| Formula | Space group | System | Functional | Result |
|---|---|---|---|---|
| BeScSi | P6₃/mmc | - | PBEsol | lowest principal resistivity ρ_min at 300 K (phonon scattering only) 15.80 μΩ·cm; maximum-to-minimum directional resistivity ratio 1.14; Ziman resistivity ρ_e-ph at T = 77 K 1.20 μΩ·cm; temperature coefficient of the phonon-limited resistivity at 300 K 0.428 % per K; electron mean free time in the Drude model at 300 K 13.2 fs; DFT-PBEsol intraband plasma frequency 4.75 eV |
| Co₇Hf | P4/mmm | - | PBEsol | lowest principal resistivity ρ_min at 300 K (phonon scattering only) 11.18 μΩ·cm; average phonon-limited current spin polarization 77 %; absolute value of the average spin polarisation of the phonon-limited current 77 %; phonon-limited current spin polarization P, maximized over direction 79 % |
| Cu4AlSi | C2/m | - | r2SCAN | lowest principal resistivity ρ_min at 300 K (phonon scattering only) 6.71 μΩ·cm |
| NiCo₆Fe | Fm3̄m | - | PBEsol | lowest principal resistivity ρ_min at 300 K (phonon scattering only) 2.59 μΩ·cm; average phonon-limited current spin polarization 93 %; absolute value of the average spin polarisation of the phonon-limited current 93 %; phonon-limited current spin polarization P, maximized over direction 93 % |
| Ni3InSn2 | P6/mmm | - | r2SCAN | lowest principal resistivity ρ_min at 300 K (phonon scattering only) 3.90 μΩ·cm; maximum-to-minimum directional resistivity ratio 4.87; r2SCAN electron-phonon resistivity at 77 K in the Ziman approximation 1.29 μΩ·cm; r2SCAN phonon-limited TCR at 300 K 0.361 % per K; Drude relaxation time at 300 K (r2SCAN) 28.8 fs; ħω_p (r²SCAN) 4.52 eV |
| Co2GaAs | Pmm2 | spin-orbit: if heavy | r2SCAN | lowest principal resistivity ρ_min at 300 K (phonon scattering only) 3.18 μΩ·cm; maximum-to-minimum directional resistivity ratio 35.03; phonon-limited resistivity at 77 K from the Ziman formula (r2SCAN, including any spin-orbit correction) 1.42 μΩ·cm; d ln ρ_e-ph/dT at T = 300 K (r2SCAN, SOC-corrected where applicable) 0.363 % per K; τ_Drude (300 K, r2SCAN, SOC-corrected where applicable) 24.0 fs; plasma energy ħω_p calculated with r2SCAN, including any SOC shift 4.77 eV |
| PtCo₃ | Pmmn | - | PBEsol | lowest principal resistivity ρ_min at 300 K (phonon scattering only) 3.65 μΩ·cm; average phonon-limited current spin polarization 86 %; absolute value of the average spin polarisation of the phonon-limited current 86 %; phonon-limited current spin polarization P, maximized over direction 88 % |
| Zn₈Pd₇ | Immm | spin-orbit: if heavy | r2SCAN | lowest principal resistivity ρ_min at 300 K (phonon scattering only) 4.08 μΩ·cm; maximum-to-minimum directional resistivity ratio 2.11; phonon-limited resistivity at 77 K from the Ziman formula (r2SCAN, including any spin-orbit correction) 1.10 μΩ·cm; d ln ρ_e-ph/dT at T = 300 K (r2SCAN, SOC-corrected where applicable) 0.351 % per K; τ_Drude (300 K, r2SCAN, SOC-corrected where applicable) 18.8 fs; plasma energy ħω_p calculated with r2SCAN, including any SOC shift 6.63 eV |
| Sc₃Ca₄N₅ | R3̄m | spin-orbit: if heavy | r2SCAN | lowest principal resistivity ρ_min at 300 K (phonon scattering only) 4.06 μΩ·cm; maximum-to-minimum directional resistivity ratio 208.88; phonon-limited resistivity at 77 K from the Ziman formula (r2SCAN, including any spin-orbit correction) 0.41 μΩ·cm; d ln ρ_e-ph/dT at T = 300 K (r2SCAN, SOC-corrected where applicable) 0.441 % per K; τ_Drude (300 K, r2SCAN, SOC-corrected where applicable) 139.7 fs; plasma energy ħω_p calculated with r2SCAN, including any SOC shift 2.40 eV |
| TiMgSc₂B₄N₂ | R3̄m | - | PBEsol | lowest principal resistivity ρ_min at 300 K (phonon scattering only) 7.65 μΩ·cm; maximum-to-minimum directional resistivity ratio 11.29; Ziman resistivity ρ_e-ph at T = 77 K 0.27 μΩ·cm; temperature coefficient of the phonon-limited resistivity at 300 K 0.571 % per K; electron mean free time in the Drude model at 300 K 51.8 fs; DFT-PBEsol intraband plasma frequency 2.93 eV |
| Au₃Ag₂Rb | Cmmm | - | r2SCAN | lowest principal resistivity ρ_min at 300 K (phonon scattering only) 6.67 μΩ·cm; maximum-to-minimum directional resistivity ratio 3.58; r2SCAN electron-phonon resistivity at 77 K in the Ziman approximation 2.68 μΩ·cm; r2SCAN phonon-limited TCR at 300 K 0.339 % per K; Drude relaxation time at 300 K (r2SCAN) 14.8 fs; ħω_p (r²SCAN) 5.30 eV |
| YCa₂N₂ | P3̄m1 | - | PBEsol | lowest principal resistivity ρ_min at 300 K (phonon scattering only) 6.49 μΩ·cm; maximum-to-minimum directional resistivity ratio 48.56; Ziman resistivity ρ_e-ph at T = 77 K 0.70 μΩ·cm; temperature coefficient of the phonon-limited resistivity at 300 K 0.424 % per K; electron mean free time in the Drude model at 300 K 97.3 fs; DFT-PBEsol intraband plasma frequency 2.28 eV |